Simulation summary

An O vacancy defect next to a Sr dopant on a Hf site (Vac_O–Sr_Hf) in monoclinic HfO₂ (charge -1, spin 1/2, on the O site with 3 Hf at a mean 2.08 Å, about C1 symmetry, nucleus: Hf with 7 O at 2.03 to 2.25 Å, 3.52 Å from the atom with the most spin) was studied in r2SCAN on HSE06 geometries, where its spin density integrated over the atom's Voronoi cell equals 0.006 electrons.

Within harmonic transition-state theory on rev-vdW-DF2, ring opening of adsorbed cyclo[CCHCHCHCHCH] to CHCHCHCHCCH* on W(110) (remark: this method missed its lab check on barriers) is found to have a log10(k_1/s⁻¹), forward step, T = 200 °C of 6.3, a log10(k_1/s⁻¹), forward step, T = 300 °C of 7.5, a log10(k_1/s⁻¹), forward step, T = 400 °C of 8.3 and a log10 of the reverse rate constant in s⁻¹ at 300 °C of -5.0.

NF₃ on clean GaN(10-10) (coverage 1.01 per nm², intact) was studied in HSE06-D3//r2SCAN+rVV10 (remark: not checked against measurements; at best metastable, as a reacted form is lower in r2SCAN+rVV10), where its E_ads (negative for stable adsorption) equals -0.32 eV.

An O atom (bonded to 2 Ga and 1 Zn at 1.82 to 2.05 Å) (the lower in coupling of 2 such) in amorphous gallium zinc oxide with an atomic Ga:Zn ratio of 2:1 (defect-free, quenched sample 4) was studied in LAK on r2SCAN geometries (remark: such values missed their lab check; a learned potential made the glass), where its ¹⁷O quadrupolar coupling constant C_Q equals 4.59 MHz.

Within r2SCAN-D4/SMD//B3LYP-D4, the aqueous reaction SnF₃-OSi(OH)₃ + HCl (Sn–O cleavage, Sn silicate cluster model) (3 further explicit waters, etchant at 1 mol/L, its parts already together, a path on which the metal first binds the new group) (remark: this method missed its lab check; includes the metal's uptake of water; the metal may hold too few waters; forms with a further bridge, which can be much lower, were left out) is found to have a ΔG of the reactant complex vs. separated reactants (25 °C) of -107.7 kJ/mol, a ΔG‡(TS1) vs. separated reactants (Sn–Cl formation, 25 °C) of -67.4 kJ/mol, a free energy of intermediate 1 (bond not yet cleaved, new ligand other than water bound to the metal) at 25 °C with respect to the separated reactants of -141.4 kJ/mol, a relative free energy of the second transition structure (H transfer) at 25 °C, with the sum of the isolated reactants set to zero of -140.0 kJ/mol, a ΔG(IM2) relative to isolated reactants (bond unbroken, new metal-bound group other than H₂O, T = 25 °C) of -140.2 kJ/mol and a Gibbs free energy of TS3 (Sn-O bond cleavage) relative to the separated reactants at 25 °C of -92.0 kJ/mol.

Within r2SCAN on HSE06 geometries, a Co dopant on a Mg site (Co_Mg) in MgO (magnesium oxide) [Fm-3m] (charge +2, spin 1/2, about D3d symmetry, nucleus: Co with 6 O at 1.92 Å, part of the defect and with the most spin) (remark: transition-metal guests' couplings missed their lab check; the orbital term is left out, and may be large; in a test radical the isotropic part was over 25% off the all-electron value) is found to have an isotropic HFC a_iso for cobalt-59 of -98.1 MHz and a ⁵⁹Co dipolar hyperfine term A_dip (A_∥ = A_iso + 2A_dip) of 104 MHz.

An O atom (bonded to 3 In; 3.19 Å from the defect) at interstitial H (charge -1; as H on metal; nearest metals In at 1.7 Å, In at 3.1 Å, In at 3.1 Å, In at 3.2 Å and In at 3.5 Å) in In₂O₃ in the amorphous phase was studied in DFT (r2SCAN) (remark: not checked against measurements; a learned potential made the glass; usually not the lowest form at this charge; includes a lasting rearrangement of the glass; without the cell's charged background, about 0.2 eV higher per unit of positive charge; with the core hole its sign may differ), where its initial-state contribution to the O 1s binding energy shift from the average over O atoms in the defect-free film equals -0.27 eV and its initial-state chemical shift of the O 1s XPS binding energy from the same atom's defect-free value equals -0.03 eV.

An O atom (in C5H7CuO2; bonded to C and Cu; one of 2 alike) of the adsorbed product of the step O-H* + Cu(acac)2 → O-Cu(acac)* + Hacac on (101)-oriented α-cristobalite SiO₂ with a single-silanol surface concentration of 4.9 × 10¹⁴ cm⁻² (coverage 0.61 per nm²) was studied in HSE06 ΔSCF on r2SCAN+rVV10 geometries (remark: its lab check passed, but had no case like this; the product may have lower forms), where its O 1s BE (vs. E_vac of the adsorbate-free surface, one-point calibration to experiment) equals 537.93 eV and its O 1s binding energy shift relative to the substrate peak equals -0.02 eV.

A Ga atom (bonded to 4 O at 1.79 to 1.87 Å) in amorphous Ga-Zn oxide (Ga:Zn = 5:1) (defect-free, quenched sample 7) was studied in r2SCAN with semicore states (remark: such values missed their lab check; a learned potential made the glass), where its ⁷¹Ga QCC (C_Q) equals -18.2 MHz.

Within hybrid DFT (HSE06), a C dopant on an O site next to a Be dopant on a Ga site (C_O–Be_Ga) in beta-Ga₂O₃ [C2/m] (in its lowest form at each charge) (remark: the pair may not be bound; not checked against measurements) is found to have an ε(+/−) − E_v of 3.19 eV, a pressure derivative of the (+1/-1) level position above the valence-band maximum of -16 meV/GPa and a pressure dependence of the (+1/-1) level depth below E_C, d(E_C − E_T)/dP of 62 meV/GPa.

A B dopant on a Si site (B_Si) in sinoite (Si₂N₂O) (net spin 1 μB at charge 0 and 0 μB at charge -1) was studied in HISS (remark: such values missed their lab check), where its emission linewidth at 0 K for electron capture by the 0 charge state equals 0.78 eV.

A Zn atom (with a share of the trapped electrons; neighbours O at 1.99, 2.03 and 2.13 Å; nearest metal Zn at 2.63 Å; 1.54 Å from the defect) at an O vacancy (charge 0; the missing O was bonded to 1 Ga and 3 Zn; nearest metals Zn at 1.5 Å, Zn at 1.6 Å, Zn at 1.9 Å, Ga at 1.9 Å and Zn at 3.7 Å) in amorphous gallium zinc oxide with an atomic Ga:Zn ratio of 1:1 was studied in HSE06 ΔSCF on r2SCAN geometries (remark: not checked against measurements; a learned potential made the glass), where its Zn 2p core-level binding energy shift relative to the Zn average in the defect-free film equals 0.43 eV.

Ge diffusion along the coincidence interface of Cu(111) with Ta-terminated WC-type TaN(0001) (matched at 4:3 surface cells, rotated by 30°, TaN strained by -0.6% and -0.6%) was studied in DFT (PBEsol) (remark: the same calculation in r2SCAN missed its lab check; an idealized interface), where its vacancy-mediated migration barrier of substitutional Ge on Cu sites along [-101], as an Ge–vacancy pair equals 0.62 eV and its vacancy-mediated migration barrier of substitutional Ge on Cu sites along [1-21], as an Ge–vacancy pair equals 0.62 eV.

A surface Ga atom (bonded to 3 As, and to O of the adsorbate; 0.6 Å below the adsorbate-free surface's top heavy atom) beside intact adsorbed H2O2 on clean (110) surface of In₀.₅Ga₀.₅As (coverage 0.69 per nm²) was studied in r2SCAN ΔSCF on r2SCAN+rVV10 geometries (remark: its lab check passed, but had no case like this; the alloy is an ordered stand-in; at best metastable, as a reacted form is lower), where its Ga 2p3/2 binding energy shift relative to the substrate peak equals 0.15 eV, its Ga 2p3/2 core-level shift excluding final-state screening, relative to the same line of the substrate equals -0.15 eV and its core-hole screening contribution to the Ga 2p3/2 BE shift relative to the substrate signal equals 0.30 eV.

the reaction Ru(tmm)(CO)3* → Ru(tmm)(CO)2* + CO* on Ru(10-15) precovered with 11.8 H per nm² (1.69 nm² cell, tmm: trimethylenemethane) was studied in harmonic transition-state theory on r2SCAN+rVV10//rev-vdW-DF2 (remark: the same calculation in rev-vdW-DF2 missed its lab check on clean surfaces' barriers; a ligand is bound by another atom than usual; may be too fast, as any rise to the separated fragments isn't counted), where its log10(k_1/s⁻¹), forward step, T = 200 °C equals 12.5, its log10(k_1/s⁻¹), forward step, T = 300 °C equals 12.6 and its log10(k_1/s⁻¹), forward step, T = 400 °C equals 12.6.

Within HISS + one-dimensional multiphonon theory with HSE06 coupling, a C interstitial defect next to In on a lattice site (Cᵢ–In_Si) in diamond cubic Si [Fd-3m] (net spin 1 μB at charge 0 and 0 μB at charge -1) (remark: other routes probably dominate; such values missed their lab check badly, and real capture can be far faster) is found to have a σ_n(T = 300 K) for direct multiphonon capture of an electron at a defect of charge 0 of 2.6e-18 cm².

the reaction Cu(P(CH3)3)(acac)* → Cu(CH3C(O)CHC(CH2)O)(P(CH3)3)* + H* on Al-terminated θ-CuAl2(001) precovered with 16.4 H per nm² (1.83 nm² cell, acac: acetylacetonate) was studied in rev-vdW-DF2 (remark: this method missed its lab check on clean surfaces' barriers; the surface itself rearranges; the layer rearranges into a higher form than its reference, and a lower one may exist; may include a further rebuilding of the surface; a lower path, on which other bonds change too, may exist), where its apparent activation barrier, referenced to the gas-phase reactant equals -0.12 eV.

Within DFT (r2SCAN), N replacing O near the interface of an amorphous SiO₂ layer on amorphous InGaZnO₄ (6.3 Å into the amorphous InGaZnO4 from interface 2) (remark: one site in one model; the glass itself may hold the carrier; includes a wider rearrangement of the stack; an unsure charge correction; its depth differs with its charge; the same calculation in HSE06 missed its lab check) is found to have an ε(+5/+3) − E_VBM, a-InGaZnO₄ of 0.80 eV.

the reaction TaH3* → TaH2* + H* on N-terminated ε-TaN(10-11) was studied in rev-vdW-DF2, where its tantalum-hydrogen distance in the activated complex (bond being broken) equals 2.75 angstrom, its magnitude of the imaginary frequency at the transition state in the rigid-slab approximation equals 551 1/cm, its net adsorbate charge at the transition state from Bader analysis equals -0.01 e and its ZPE correction to E_a,fwd equals -0.05 eV.

A N dopant on an O site next to an Al dopant on a Ge site (N_O–Al_Ge) in quartz-type GeO₂ (charge 0, spin 1, about C1 symmetry, nucleus: O with 2 Ge at 1.73 to 1.74 Å, 2.68 Å from the atom with the most spin) was studied in DD-PBE0 on HSE06 geometries, where its ¹⁷O Fermi contact term equals -9.03 MHz, its ¹⁷O dipolar hyperfine coupling T (A∥ = a_iso + 2T) equals -2.17 MHz, its ¹⁷O quadrupole coupling constant equals -7.56 MHz and its spin density integrated over the atom's Voronoi cell equals 0.025 electrons.

A Li dopant on a B site (Li_B) in Al₇BN₈ [Cm] (an ordered alloy) was studied in hybrid DFT (HSE06), where its shortest Li–N separation, defect charge +4 equals 1.93 angstrom, its Δr(Li) from the lattice site, q = +4 equals 1.16 angstrom, its shortest Li–N separation, defect charge 0 equals 1.95 angstrom, its Δr(Li) from the lattice site, q = 0 equals 0.32 angstrom, its shortest Li–N separation, defect charge -1 equals 2.01 angstrom and its Δr(Li) from the lattice site, q = -1 equals 0.26 angstrom.

Within optB88-vdW//rev-vdW-DF2, the reaction SiHCl3* → SiCl3* + H* on Si-terminated Mo3Si(110) precovered with 11.8 N per nm² (1.35 nm² cell) (remark: the same calculation in rev-vdW-DF2 missed its lab check on clean surfaces' barriers; the surface itself rearranges; the layer rearranges into a lower form than its reference; the layer rearranges into a higher form than its reference, and a lower one may exist; the layer has a lower arrangement that the search missed; counts from the reactant's rearranged layer; may include a further rebuilding of the surface) is found to have a reverse reaction barrier with respect to separately adsorbed products of 2.10 eV.

Within DFT (r2SCAN), a Cu dopant on a Zn site next to an Al dopant on a Zn site (Cu_Zn–Al_Zn) in wurtzite ZnO [P6₃mc] (charge +1, Cs symmetry, local vibrational mode: the 6th highest of 7, in a phonon gap) is found to have a mode kinetic energy fraction on the defect Al of 0.31, a proportion of the vibrational mode's kinetic energy carried by an O neighbour 1.79 Å away from the Al of the defect (greater share of 2 such neighbours) of 0.12, a mode kinetic energy fraction on O at 1.79 Å from the defect Al atom (lower value of 2 such neighbors) of 0.11, a squared amplitude of the normalised mass-weighted eigenvector on one O atom at a distance of 1.80 Å from the defect Al of 0.08, a squared amplitude of the normalised mass-weighted eigenvector on one O atom at a distance of 1.77 Å from the defect Al of 0.04 and an angle of the mode eigenvector to the crystallographic c axis at the defect's aluminum atom of 73 deg.

Within rev-vdW-DF2, an ordered monolayer of the thiol C7H8S (R-SH → RS* + H*, R = benzyl, H* on a surface anion) on bare monoclinic WO3(001) (1.84 molecules per nm², 1 per cell) (remark: this kind of calculation missed its lab check; such changes were mostly too negative; protons moved, so the layer isn't quite the equation's product) is found to have a WF shift vs. uncoated substrate (flat-band vacuum-level step) of -1.27 eV.